Formula, Space group, Functional, N(E_F) [per eV per atom]
MgAg₈Al₂, "C2/m, monoclinic", r²SCAN, 0.24
Ca4In3Ge, P4/mmm, r²SCAN, 0.43
LaZn₂As₂, "P3̄m1, trigonal", r²SCAN, 0.34
CaPt₂Al₃, "C2/m, monoclinic", r²SCAN, 0.40
HfPd₉In₂, "P4/mmm, tetragonal", r²SCAN, 0.45
BaPtIn, C2/m, r²SCAN, 0.63
Sr₃Au₈Sn₃, "Pnnm, orthorhombic", r²SCAN, 0.30
Hf₂PdZn₃, "P6/mmm, hexagonal", r²SCAN, 0.64
FeGaRuO₆, "P3̄1c, trigonal", r2SCAN+U, 0.25
Mn₂ZnGe, "P4/mmm, tetragonal", r²SCAN, 0.33
Cu2TeBr, P4mm, r2SCAN+rVV10, 0.28
Ni₂ZrSi, "Cmcm, orthorhombic", r²SCAN, 0.61
Ba2PdGaAl6, R-3m, r²SCAN, 0.27
Lu₃Ru₂Cu, "P4/mmm, tetragonal", r²SCAN, 0.53
NbW₅Mo₂, "I4/mmm, tetragonal", r²SCAN, 0.42
Y₂Pd₃GaAl₄, "P4̄m2, tetragonal", r²SCAN, 0.55